DFT results

Within PBEsol ΔSCF on r2SCAN geometries, interstitial H in wurtzite BeO (space group P63mc) (charge +1, atom: O with 1 H at 0.96 Å and 3 Be at 1.68 Å, 1.0 Å from the defect) (remark: such values missed their lab check) is found to have an O 1s core-level binding energy shift from the defect-free crystal of 2.34 eV.